Q: What does HSE06 hybrid DFT give for orthorhombic Tl2PbCuN6O12 [Fmmm]?
A: The electronic permittivity is 3.43, the refractive index is 1.85, the birefringence is 0.087, the reflectance below the gap is 0.089 and the electronic polarisability is 32.7 Å³ per formula unit.

Q: What does r2SCAN and r2SCAN+rVV10 give for Ba3Zr2S7 [I4/mmm]?
A: The electronic permittivity is 7.06, the ionic permittivity is 42.6, the refractive index is 2.66, the birefringence is 0.120, the reflectance below the gap is 0.205 and the electronic polarisability is 51.0 Å³ per formula unit.